{"compound": "Sc6WSb2", "space_group": "P31m", "system": "point defect Y_Sc (11-fold site), site fraction 1/18", "method": "PBEsol", "substitution energy [eV]": -0.18}
{"compound": "Sc6SbS4", "space_group": "P2_1/m", "system": "point defect Pb_Sb, site fraction 1/4", "method": "N12", "remark": "doubtful: it includes the strain energy of another functional's geometry", "substitution energy [eV]": 1.27}
{"compound": "V3Mo8", "space_group": "C2/m", "system": "point defect Cr_V (site 2 of 2), site fraction 1/9", "method": "r2SCAN", "substitution energy [eV]": 0.86}
{"compound": "6R-TaS2", "system": "point defect Ni_Ta (site 2 of 2), site fraction 1/8", "method": "rev-vdW-DF2", "substitution energy [eV]": 3.12}
{"compound": "L12 Pd3Sn", "space_group": "Pm-3m", "system": "point defect Ca_Pd, site fraction 1/24", "method": "r2SCAN+D3(BJ)-ATM", "remark": "doubtful", "substitution energy [eV]": 0.08}
{"compound": "IrAs3", "space_group": "Im-3", "system": "Ru substituting for Ir, 1 in 8", "method": "HSE06", "remark": "doubtful: it includes the strain energy of another functional's geometry", "substitution energy [eV]": 1.02}
{"compound": "Sr2SnI6", "space_group": "R-3m", "system": "point defect Bi_Sn, site fraction 1/4", "method": "LDA", "remark": "doubtful: it includes the strain energy of another functional's geometry", "substitution energy [eV]": 1.39}
{"compound": "La6Sn2NO", "space_group": "Fm-3m", "system": "point defect C_N, site fraction 1/4", "method": "WC", "remark": "doubtful: it includes the strain energy of another functional's geometry", "substitution energy [eV]": 3.09}
{"compound": "BeCd3S4", "space_group": "P-43m", "system": "point defect As_S, site fraction 1/16", "method": "r2SCAN", "substitution energy [eV]": 2.72}
{"compound": "CaAg2In2", "space_group": "Fmmm", "system": "Zr substituting for Ca, 1 in 6", "method": "PET-OMAD-S (machine-learned potential)", "substitution energy [eV]": 1.52}
{"compound": "Y5Co2Pt", "space_group": "Fmmm", "system": "Fe substituting for Co, 1 in 8", "method": "optB88-vdW", "remark": "doubtful: it includes the strain energy of another functional's geometry", "substitution energy [eV]": 0.47}
{"compound": "Pt3In4", "space_group": "R-3m", "system": "Ga substituting for In (7-fold site), 1 in 16", "method": "OFR2", "remark": "doubtful: it includes the strain energy of another functional's geometry", "substitution energy [eV]": -0.15}